rhombohedral silver tin diselenide (No. 166) was studied in r2SCAN meta-GGA, where its bare intraband plasma frequency ħω_p equals 4.80 eV, its smallest principal Drude plasma energy ħω_p equals 4.46 eV, its lowest-energy plasmon equals 1.13 eV, its interband absorption onset energy equals 1.12 eV, its width of the transparent window on the high-energy side of the plasmon equals 0.00 eV and its percentage of solar radiation absorbed by an opaque slab equals 54 %.